GaN, Be_Ga–Si_Ga center, charge 0, atom: Si with 4 N at 1.75 to 1.81 Å, part of the defect
functional: HSE06 ΔSCF on r2SCAN geometries
remark: such values missed their lab check; the frozen core may make Si's shifts 10 to 20% too large
Si 2p core-level binding energy shift relative to substitutional Si on the Ga site in charge state +1: -0.54 eV